DFT results

Compound & Case & Functional & Remark & E_seg^FS (substitutional site in bulk Cu → as-cleaved surface site, negative = bound) [eV] \\
\hline
Ru at the Σ5 (310)[001] symmetric tilt grain boundary in fcc Cu & one solute atom per 0.81 nm² & DFT (r2SCAN) & not checked against measurements & 0.62 \\